Calculated properties

gas-phase reaction GeH2I2 + HI → GeHI3 + H2; transition-state theory with Eckart tunneling on ωB97M-V//ωB97X-D3(BJ) (remark: this method missed its lab check on rates); log10 P_rxn (per collision, T = 100 °C, high-pressure limit): -27.2; log10 P_rxn (per collision, T = 200 °C, high-pressure limit): -22.2; log10 P_rxn (per collision, T = 300 °C, high-pressure limit): -18.9; log10 P_rxn (per collision, T = 400 °C, high-pressure limit): -16.6
TiI4 + HN(CH3)2 → Ti(N(CH3)2)I3 + HI (protonolysis, gas phase); transition-state theory with Eckart tunneling on ωB97M-V//ωB97X-D3(BJ) (remark: this method missed its lab check on rates); log10 P_rxn (per collision, T = 300 °C, high-pressure limit): -7.0
gas-phase oxidative addition Ru(chd)(CO)2 + H2S → RuH(chd)(SH)(CO)2, chd: 1,3-cyclohexadiene; transition-state theory with Eckart tunneling on ωB97M-V//ωB97X-D3(BJ) (remark: this method missed its lab check on rates; overstated, as the saddle lies below the reactants; may be far slower at low pressure); log10 P_rxn (per collision, T = 100 °C, high-pressure limit): -0.9; log10 P_rxn (per collision, T = 200 °C, high-pressure limit): -1.7; log10 P_rxn (per collision, T = 300 °C, high-pressure limit): -2.2; log10 P_rxn (per collision, T = 400 °C, high-pressure limit): -2.6
gas-phase ligand exchange Hf(N(CH3)2)4 + SiH2Cl2 → Hf(N(CH3)2)3Cl + SiH2ClN(CH3)2; transition-state theory with Eckart tunneling on ωB97M-V//ωB97X-D3(BJ) (remark: not checked against measurements; a far lower saddle may exist; overstated, as the saddle lies below the reactants); log10 P_rxn (per collision, T = 100 °C, high-pressure limit): -1.1; log10 P_rxn (per collision, T = 200 °C, high-pressure limit): -2.3; log10 P_rxn (per collision, T = 300 °C, high-pressure limit): -3.1; log10 P_rxn (per collision, T = 400 °C, high-pressure limit): -3.6
exchange reaction Rh(CH2CHCH2)3(g) + GeH4(g) → RhH(CH2CHCH2)2(g) + GeH3CH2CHCH2(g); transition-state theory with Eckart tunneling on ωB97M-V//ωB97X-D3(BJ) (remark: not checked against measurements; part of the path wasn't followed, so the barrier may be higher); log10 P_rxn (per collision, T = 100 °C, high-pressure limit): -17.8; log10 P_rxn (per collision, T = 200 °C, high-pressure limit): -15.0; log10 P_rxn (per collision, T = 300 °C, high-pressure limit): -13.2; log10 P_rxn (per collision, T = 400 °C, high-pressure limit): -11.9
gas-phase protolysis of the hafnium complex Hf(N(CH3)2)4 by N2H4 to give Hf(N(CH3)2)3(NH2NH) + HN(CH3)2; transition-state theory with Eckart tunneling on ωB97M-V//ωB97X-D3(BJ) (remark: this method missed its lab check on rates; overstated, as the saddle lies below the reactants); log10 P_rxn (per collision, T = 100 °C, high-pressure limit): -3.8; log10 P_rxn (per collision, T = 200 °C, high-pressure limit): -4.3; log10 P_rxn (per collision, T = 300 °C, high-pressure limit): -4.6; log10 P_rxn (per collision, T = 400 °C, high-pressure limit): -4.7
exchange reaction TiBr4(g) + Ga(CH3)3(g) → Ti(CH3)Br3(g) + Ga(CH3)2Br(g); transition-state theory with Eckart tunneling on ωB97M-V//ωB97X-D3(BJ) (remark: not checked against measurements); log10 P_rxn (per collision, T = 100 °C, high-pressure limit): -7.9; log10 P_rxn (per collision, T = 200 °C, high-pressure limit): -7.5; log10 P_rxn (per collision, T = 300 °C, high-pressure limit): -7.3; log10 P_rxn (per collision, T = 400 °C, high-pressure limit): -7.0
gas-phase reaction RuF5 + CH3CH2OH → Ru(CH3CH2O)F4 + HF; transition-state theory with Eckart tunneling on ωB97M-V//ωB97X-D3(BJ) (remark: this method missed its lab check on rates; in ωB97M-V at 300 °C it's limited by collisions, so only an upper bound; overstated, as the saddle lies below the reactants); log10 P_rxn (per collision, T = 100 °C, high-pressure limit): 0.0; log10 P_rxn (per collision, T = 200 °C, high-pressure limit): 0.0; log10 P_rxn (per collision, T = 300 °C, high-pressure limit): 0.0; log10 P_rxn (per collision, T = 400 °C, high-pressure limit): 0.0
the gas-phase abstraction SiH(CH3)3 + CF3 → Si(CH3)3 + CHF3; transition-state theory with Eckart tunneling on ωB97M-V//ωB97X-D3(BJ); log10 P_rxn (per collision, T = 100 °C, high-pressure limit): -6.0; log10 P_rxn (per collision, T = 200 °C, high-pressure limit): -5.7; log10 P_rxn (per collision, T = 300 °C, high-pressure limit): -5.4; log10 P_rxn (per collision, T = 400 °C, high-pressure limit): -5.2
the gas-phase silylation CrO2Cl2 + Si2Cl6 → CrO2(SiCl3)Cl + SiCl4; transition-state theory with Eckart tunneling on ωB97M-V//ωB97X-D3(BJ) (remark: not checked against measurements); log10 P_rxn (per collision, T = 100 °C, high-pressure limit): -37.0; log10 P_rxn (per collision, T = 200 °C, high-pressure limit): -30.5; log10 P_rxn (per collision, T = 300 °C, high-pressure limit): -26.2; log10 P_rxn (per collision, T = 400 °C, high-pressure limit): -23.1
the gas-phase protolysis TaBr5 + PH3 → Ta(PH2)Br4 + HBr; transition-state theory with Eckart tunneling on ωB97M-V//ωB97X-D3(BJ) (remark: this method missed its lab check on rates); log10 P_rxn (per collision, T = 100 °C, high-pressure limit): -16.8; log10 P_rxn (per collision, T = 200 °C, high-pressure limit): -14.2; log10 P_rxn (per collision, T = 300 °C, high-pressure limit): -12.4; log10 P_rxn (per collision, T = 400 °C, high-pressure limit): -11.2
gas-phase protonolysis WO2Cl2 + CH3CH(CH3)OH → WO2(CH3CH(CH3)O)Cl + HCl; transition-state theory with Eckart tunneling on ωB97M-V//ωB97X-D3(BJ) (remark: this method missed its lab check on rates); log10 P_rxn (per collision, T = 100 °C, high-pressure limit): -7.5; log10 P_rxn (per collision, T = 200 °C, high-pressure limit): -7.3; log10 P_rxn (per collision, T = 300 °C, high-pressure limit): -7.1; log10 P_rxn (per collision, T = 400 °C, high-pressure limit): -7.0
gas-phase oxygen atom transfer reaction CoCl2 + N2O → CoOCl2 + N2; transition-state theory with Eckart tunneling on ωB97M-V//ωB97X-D3(BJ) (remark: this method missed its lab check on rates; a far lower saddle may exist); log10 P_rxn (per collision, T = 100 °C, high-pressure limit): -23.1; log10 P_rxn (per collision, T = 200 °C, high-pressure limit): -18.7; log10 P_rxn (per collision, T = 300 °C, high-pressure limit): -15.8; log10 P_rxn (per collision, T = 400 °C, high-pressure limit): -13.8
the gas-phase protolysis MoCl4F + HF → MoCl3F2 + HCl; transition-state theory with Eckart tunneling on ωB97M-V//ωB97X-D3(BJ) (remark: this method missed its lab check on rates); log10 P_rxn (per collision, T = 100 °C, high-pressure limit): -5.6; log10 P_rxn (per collision, T = 200 °C, high-pressure limit): -5.2; log10 P_rxn (per collision, T = 300 °C, high-pressure limit): -5.0; log10 P_rxn (per collision, T = 400 °C, high-pressure limit): -4.8
Sn(CH3)4 + CH3C(O)OH → Sn(CH3C(O)O)(CH3)3 + CH4 (protonolysis, gas phase); transition-state theory with Eckart tunneling on ωB97M-V//ωB97X-D3(BJ) (remark: this method missed its lab check on rates); log10 P_rxn (per collision, T = 100 °C, high-pressure limit): -19.2; log10 P_rxn (per collision, T = 200 °C, high-pressure limit): -16.3; log10 P_rxn (per collision, T = 300 °C, high-pressure limit): -14.4; log10 P_rxn (per collision, T = 400 °C, high-pressure limit): -13.0
gas-phase protolysis Ti(N(CH3)2)3Cp + HI → Ti(N(CH3)2)2CpI + HN(CH3)2; transition-state theory with Eckart tunneling on ωB97M-V//ωB97X-D3(BJ) (remark: this method missed its lab check on rates; in ωB97M-V at 300 °C it's limited by collisions, so only an upper bound; overstated, as the saddle lies below the reactants); log10 P_rxn (per collision, T = 100 °C, high-pressure limit): 0.0; log10 P_rxn (per collision, T = 200 °C, high-pressure limit): 0.0; log10 P_rxn (per collision, T = 300 °C, high-pressure limit): 0.0; log10 P_rxn (per collision, T = 400 °C, high-pressure limit): 0.0